vdW-DF2 gives F<sub>2</sub>/(2×2)-O/Ir(111) with a quarter monolayer of fcc-site O (coverage 0.98 per nm², reacted: split into 2 × F (on Ir), 1 F-F bond opened) a d<sub>min</sub>(F_ads-Ir_surf) of 2.00 Å.